Calculated properties

Within MACE-MPA-0 (machine-learned potential), a substitutional P impurity at the Te site (4-fold site) in Pt4AgTe8 (I-4m2, no. 119) (1 out of 16) is found to have a substitution energy E_sub of 0.33 eV.

Within r²SCAN, ZrMoN(100) surface (P4/nmm, no. 129) (8.0-Å-thick slab) is found to have a near-Fermi-level density of states (DOS, window half-width ≈ 0.2 eV) of 0.652 states/eV per atom.